Computed values

Q: What does HSE06 on r²SCAN geometries give for an O atom (bonded to 2 Ga and 1 Zn; 3.68 Å from the defect) at an O vacancy (charge +2; the missing O was bonded to 1 Ga and 2 Zn; nearest metals Zn at 1.9 Å, Ga at 2.1 Å, Zn at 2.6 Å, Zn at 2.8 Å and Zn at 3.3 Å) in amorphous InGaZnO4 (remark: such values missed their lab check; a learned potential made the glass)?
A: The C_Q (e²qQ/h) of ¹⁷O is 3.52 MHz.